Task: estimate the PBEsol on r2SCAN geometries result for Ga on Nb's site in Nb4N3 in I4/mmm (the lowest of the inequivalent sites) (remark: not checked against measurements).
Answer: dissolution energy of Ga with elemental bulk Ga and Nb as reference states 2.75 eV

Q: What does RPBE//rev-vdW-DF2 give for the reaction Ni(iPr-dad)2* → Ni(iPr-dad)* + iPr-dad* on Al/Ni-terminated NiAl(110) precovered with 7.3 CH3 per nm² (1.64 nm² cell, iPr-dad: 1,4-diisopropyl-1,4-diazabutadiene) (remark: the clean surface's value is doubtful)?
A: The ΔΔE_TS (covered − clean, each vs. gas phase) is 1.11 eV.

Q: What does HSE06+D3(BJ)//r2SCAN+rVV10 give for an isolated Nb adatom on single-layer MoSe2 (unreacted on the surface) (remark: the same calculation in r2SCAN+rVV10 missed its lab check)?
A: The atomic binding energy to the surface, referenced to the atom in vacuum (positive if bound) is 2.44 eV.

Task: estimate the binary-encounter-Bethe (BEB) theory on G0W0 levels//ωB97X-D3(BJ) result for gaseous NiPr2 (name: diisopropylaminyl radical) (remark: not checked against measurements).
Answer: total electron ionization cross section at 10 eV 0.0810 Å², total electron ionization cross section at 12 eV 0.454 Å², total electron ionization cross section at 15 eV 2.16 Å², total electron ionization cross section at 20 eV 6.59 Å², total electron ionization cross section at 30 eV 13.2 Å² and total electron ionization cross section at 50 eV 18.6 Å²

Task: estimate the PBEsol ΔSCF on r2SCAN+rVV10 geometries result for a C atom (bonded to 3 H and N; one of 4 alike) of intact adsorbed W(NtBu)2(NMe2)2 on clean Mo(110) surface (coverage = 0.65/nm2) (remark: its lab check passed, but had no case like this; partly dissociated, with a bond stretched by over 18%; at best metastable, as a reacted form is lower).
Answer: C 1s BE (vs. EF, one-point calibration to experiment) 285.21 eV

Task: estimate the PBEsol result for the band of the rock of CH2 bonded to C and Zn (mixed with the rock of CH3 bonded to C; one mode per cell) at the reacting site before the step O-H* + O-ZnEt* → (O)2Zn* + C2H6 (earlier: ZnEt2 binds at O-H and loses Et as C2H6) on a-InGaZnO4 surface at a coverage of 6.9 OH/nm² (lateral cell size 1.2 nm²) (remark: not checked against measurements; one small patch, and a learned potential made the glass).
Answer: per-cell infrared absorption intensity for light polarized normal to the surface 1.2 km/mol

Task: estimate the PBEsol result for wurtzite-type Al0.67Sc0.33N with calcium substituted on 4.17% and hafnium on 4.17% of the cation sites (zero external stress, single Al28Sc16Hf2Ca2N48 SQS cell, concerted ferroelectric switching via layered hexagonal geometry) (remark: not checked against measurements).
Answer: energy barrier for polarization reversal 40.5 meV per formula unit, energy of the switched state relative to the initial state, with the dopant sites unchanged 12.0 meV per formula unit and half the switched polarization along c 100.6 μC/cm²

Q: What does r²SCAN give for Os diffusion via vacancies in NTi in Fm-3m (substitutional on the Ti site, paired with V_Ti)?
A: The Bader charge on Os in the most stable configuration is 1.08 e, the μ(Os) in the lowest-energy state is 0 μB, the ground-state relaxation volume is -2.2 Å^3 and the shortest Os-N distance in the lowest-energy state is 2.12 angstrom.

Q: What does PBE0-D3(BJ)//ωB97X-D3(BJ) give for gas-phase dissociative attachment (e + LaCl2(NiPr2) → NiPr2⁻ + LaCl2) (remark: not checked against measurements)?
A: The 0 K thermochemical threshold energy is 3.02 eV.

Task: estimate the LAK on r2SCAN geometries result for an O atom (bonded to 3 Ga; 3.46 Å from the defect) (the lower in coupling of 2 such) at interstitial H (charge +1; as a hydroxyl; nearest metals Ga at 2.3 Å, Ga at 2.3 Å, Ga at 2.5 Å, Ga at 2.5 Å and Ga at 3.1 Å) in amorphous Ga2O3 (a-Ga2O3) (remark: such values missed their lab check; a learned potential made the glass).
Answer: C_Q(¹⁷O) 6.07 MHz

Task: estimate the rev-vdW-DF2 result for MoF6 adsorbed on a silicon-terminated Mo3Si(110) slab precovered with 17.7 molybdenum atoms per nm² (simulation cell of 1.35 nm² in the surface plane) (remark: this method missed its lab check on clean surfaces; it may split as it lands; it binds differently on the clean surface).
Answer: ΔΔE_ads vs. clean surface (positive = weaker binding) -3.58 eV

Task: estimate the LDA result for rock salt-type GaN:Ca,Sn (12.5% Ca, 12.5% Sn, relative to all cations) (fully relaxed, single Ga36Ca6Sn6N48 SQS) (remark: the same calculation in r2SCAN+rVV10 missed its lab check).
Answer: energy relative to the wurtzite phase 536.1 meV per formula unit

Q: What does ωB97M-V/SMD//B3LYP-D4 give for the second transition state (TS2) on the pathway in which OH⁻ attacks Si(OSiH3)F2-OSiH3 (a cluster representing SiO2) in water and breaks its Si–O bond (4 further explicit waters, etchant at 1 mol/L, associative path; at this point: Si-O breaks)?
A: The Si-O Wiberg bond order (bond to the leaving group) is 0.09, the intrinsic atomic orbital (IAO) charge on the Si center is 2.03 e and the leaving O atom charge (IAO) is -1.04 e.

Task: estimate the r2SCAN+rVV10 result for the band of the umbrella of CH3 bonded to N (4 modes per cell) at the reacting site after the step O-SiMe3* + SiH(NMe2)3 → O-SiH(NMe2)2* + SiMe3(NMe2) (earlier: SiMe3(NMe2) binds at O-H and loses NMe2 as HNMe2) on (101)-oriented alpha-cristobalite SiO2 with 4.9 Q3 Si-OH surface sites per nm² (lateral cell size 1.6 nm²) (remark: such values missed their lab check in r2SCAN+rVV10; the product may have lower forms).
Answer: harmonic freq. (intensity-weighted avg.) 1448 1/cm and harmonic frequency with H replaced by D 1098 1/cm

Task: estimate the LAK on r2SCAN geometries result for a Zn atom (bonded to 4 O; 3.67 Å from the defect) at interstitial H (charge -1; as H on metal; nearest metals Ga at 1.6 Å, Zn at 1.9 Å, Ga at 3.0 Å, Ga at 3.2 Å and Ga at 3.2 Å) in gallium zinc oxide (amorphous, 5 Ga per 1 Zn) (remark: such values missed their lab check; a learned potential made the glass; usually not the lowest form at this charge).
Answer: ⁶⁷Zn NQCC (C_Q) 34.3 MHz

Task: estimate the LAK on r2SCAN+rVV10 geometries result for HfS2 (P-3m1) with P on 1.04% of the S sites (3.1×10²⁰ cm⁻³) (layered bulk, periodic dopants (q = 0), undoped r2SCAN+rVV10 cell, w/o SOC) (remark: not checked against measurements).
Answer: total magnetic moment per dopant 1 μB, μ(P) 0.33 μB and magnetic moment on the nearest neighbors of P 0.02 μB